Simulation summary

| Crystal | Symmetry | System | Method | Remark | Result |
|---|---|---|---|---|---|
| C2N4O4Se3 | C2/c | - | DFT (LDA) | doubtful | harmonic average of the effective mass of holes over crystal directions 3.086 m_e |
| monoclinic C₂₂H₁₈N₄O₆S₂ | P2₁/c, No. 14 | +1% uniaxial deformation along [100] | r²SCAN+D3(BJ)-ATM | - | harmonic average of the effective mass of holes over crystal directions 4.818 m_e; strain-induced change in total energy 0.103 meV/atom; uniaxial stress σ (positive in tension) 0.315 GPa |
| triclinic C₁₈H₁₀Cl₂ | P-1, No. 2 | at 6 gigapascals | rVV10 | doubtful: the cell isn't fully relaxed | harmonic average of the effective mass of holes over crystal directions 1.797 m_e |
| tetragonal Ta₂Co₂AlAs | I-42d, No. 122 | - | DFT-PBEsol | - | harmonic average of the effective mass of holes over crystal directions 0.458 m_e |